DFT results

a self-trapped hole center in the peroxide configuration (q = +2) in a-InGaZnO4 (quench rate 3 K ps⁻¹) (within a few Å of an O site at E_V, original Zn–O bond distances 1.89/1.94/1.99/2.10 Å) was studied in HSE06 (remark: a learned potential made the glass; not checked against measurements, and a related check on crystals missed; a single hole may be bound too weakly; one site in one model; a lower form of another sort isn't counted), where its effective correlation energy U equals -1.55 eV.
a Si vacancy near the interface of pseudomorphic Si0.75Ge0.25 on Si(001) (0.7 Å into the Si0.75Ge0.25 from interface 1, at a site bonded to 1 Ge + 3 Si) was studied in HSE06 (remark: one site in one model; this method missed its lab check), where its effective correlation energy U (charge +1) equals 0.08 eV, its effective correlation energy U (charge 0) equals 0.61 eV and its effective correlation energy U (charge -1) equals 0.21 eV.
interstitial hydrogen near the interfaces of a HfO2/SiO2 bilayer dielectric on Si(110) (2.7 Å into the amorphous SiO2 from interface 3, the second interface of SiO2 with HfO2, bonded to 1 O at charge +1, bonded to 1 Hf at charge -1) was studied in HISS (remark: one site in one model; its depth differs with its charge; the same calculation in HSE06 missed its lab check), where its effective correlation energy U (charge 0) equals -2.13 eV.
interstitial O in amorphous In-Ga-Zn oxide (In:Ga:Zn = 1:1:2) (at a site where it rests at charge 0 as a peroxide ion, with O bonded to Ga at 1.89 Å, Ga at 1.97 Å, and O bonded to Zn at 2.10 Å, In at 2.14 Å) was studied in DD-PBE0 (remark: a learned potential made the glass; not checked against measurements, and a related check on crystals missed; a single hole may be bound too weakly; one site in one model; includes a lasting rearrangement of the glass), where its effective correlation energy U equals -0.67 eV.
Within HSE06, the N_O defect in a-In-Ga-O (In/Ga = 1/1) (O site, first coordination shell in the undefected structure: 2 Ga (1.84, 1.86 Å) + 1 In (2.08 Å)) (remark: a learned potential made the glass; not checked against measurements, and a related check on crystals missed; a single hole may be bound too weakly; one site in one model) is found to have an effective correlation energy U of -0.03 eV.
interstitial O2 in a-InGaZnO with In:Ga:Zn = 3:1:2 (void-adjacent site, q = 0 geometry: triplet O2, d(O–Zn) = 2.45 Å, no metal bond on the second O) was studied in r²SCAN (remark: a learned potential made the glass; not checked against measurements, and a related check on crystals missed; one site in one model; includes a lasting rearrangement of the glass), where its effective correlation energy U equals -0.09 eV.
a regular O atom (as a self-trapping site) near the interface of amorphous HfO2 on amorphous In3GaZn2O8 (a-HfO2 side, 6.2 Å from interface 2, site with 2 Hf nearest neighbors) was studied in TASK (remark: one site in one model; the same calculation in HSE06 missed its lab check), where its effective correlation energy U (charge +1) equals -0.11 eV.
Within HISS, interstitial O in a non-crystalline In-Ga-Zn mixed oxide (In:Ga:Zn = 4:1:1 by moles of metal) (at a site where it rests at charge 0 as a peroxide ion, with O bonded to Zn at 2.08 Å, In at 2.16 Å, and O bonded to In at 2.18 Å, In at 2.31 Å, Zn at 2.36 Å) (remark: a learned potential made the glass; not checked against measurements, and a related check on crystals missed; a single hole may be bound too weakly; one site in one model) is found to have an effective correlation energy U of -0.97 eV.
Within HSE06, interstitial O in amorphous Ga-Zn oxide (Ga:Zn = 1:1) (at a site where it rests at charge 0 as a peroxide ion, with O bonded to Zn at 1.96 Å, Zn at 1.98 Å, and O bonded to Ga at 1.91 Å, Zn at 2.17 Å) (remark: a learned potential made the glass; not checked against measurements, and a related check on crystals missed; a single hole may be bound too weakly; one site in one model) is found to have an effective correlation energy U of -0.54 eV.
the N_O defect in amorphous In2O3 (O site originally coordinated by three In atoms at 2.09, 2.10 and 2.17 Å) was studied in HSE06 (relaxed in HSE06) (remark: a learned potential made the glass; not checked against measurements, and a related check on crystals missed; one site in one model), where its effective correlation energy U equals 1.35 eV.
N on O's site in amorphous In-Zn oxide (In:Zn = 1:2) (at an O site originally bonded to Zn at 1.86 Å, Zn at 1.90 Å, Zn at 1.90 Å) was studied in HSE06 (relaxed in HSE06) (remark: a learned potential made the glass; not checked against measurements, and a related check on crystals missed; one site in one model), where its effective correlation energy U equals 0.14 eV.
interstitial O in amorphous Ga2O3 (at a site where it rests at charge 0 as a peroxide ion, with O bonded to Ga at 1.88 Å, Ga at 2.08 Å, and O bonded to Ga at 1.88 Å, Ga at 2.01 Å) was studied in HSE06 (remark: a learned potential made the glass; not checked against measurements, and a related check on crystals missed; a single hole may be bound too weakly; one site in one model; a lower form of another sort isn't counted), where its effective correlation energy U equals -0.88 eV.
Within HSE06, H interstitial near the amorphous Al2O3/amorphous In3GaZn2O8 interface (amorphous Al2O3 layer, 0.2 Å away from interface 2, bonded to 1 oxygen when the charge is +1 and to 1 gallium when it is -1) (remark: one site in one model; the H stays a proton, with its electrons on the stack's own atoms; this method missed its lab check) is found to have an effective correlation energy U (charge 0) of -2.19 eV.
N on O's site in amorphous In-Ga oxide (In:Ga = 2:1) (at an O site originally bonded to Ga at 1.85 Å, In at 2.17 Å, In at 2.18 Å, Ga at 2.23 Å) was studied in HSE06 (remark: a learned potential made the glass; not checked against measurements, and a related check on crystals missed; a single hole may be bound too weakly; one site in one model), where its effective correlation energy U equals -0.30 eV.
Within TASK, H interstitial near the amorphous Al2O3/amorphous SiO2 interface (amorphous Al2O3 layer, 4.9 Å away from interface 2, bonded to 1 oxygen when the charge is +1 and to 2 aluminum when it is -1) (remark: one site in one model; includes a wider rearrangement of the stack; the H stays a proton, with its electrons on the stack's own atoms; not converged with the cell's size; the same calculation in HSE06 missed its lab check) is found to have an effective correlation energy U (charge 0) of -3.86 eV.
interstitial O in a non-crystalline In-Ga-Zn mixed oxide (In:Ga:Zn = 1:4:1 by moles of metal) (site whose q = 0 optimized structure is a peroxide, cation distances 1.90 Å (Ga) and 2.00 Å (Zn) for one O, 2.00 and 2.18 Å (both Ga) for the other) was studied in r²SCAN (remark: a learned potential made the glass; not checked against measurements, and a related check on crystals missed; a single hole may be bound too weakly; one site in one model), where its effective correlation energy U equals 0.31 eV.